Computed values

crystal	case	theory	remark	¹⁴N quadrupole coupling constant e²qQ/h [MHz]	Voronoi atomic spin population ρ [electrons]
aluminum nitride (AlN)	complex formed by oxygen replacing nitrogen and yttrium replacing aluminum, charge 0, spin 1/2, about C1 symmetry, nucleus: N with 4 Al at 1.86 to 1.91 Å, 1.91 Å from the atom with the most spin	r²SCAN on HSE06 geometries	this charge is never the stable one	-0.24	0.077